Computed values

Q: What does DFT (PBE) give for La3Zn2Ag (P-3m1) (remark: doubtful: it includes the strain energy of another functional's geometry)?
A: The enthalpy of mixing ΔH_mix from the Pm-3m end members LaZn and LaAg is 11.76 meV atom⁻¹.